Calculated properties

When a surface Si atom (bonded to 3 N, and to S of the adsorbate; 0.1 Å below the adsorbate-free surface's top heavy atom) beside reacted H2S (split into SH (on Si) and H (on N)) on clean β-Si₃N₄(0001) surface (adsorbate coverage of 0.67 per nm²) is calculated with r2SCAN on r2SCAN+rVV10 geometries (remark: the surface is metastable, as it has a lower form; other products may be lower), the net Bader charge of the silicon atom in the ground state is 2.97 e and the Q_Bader of Si (final state, incl. core-hole charge) is 2.51 e.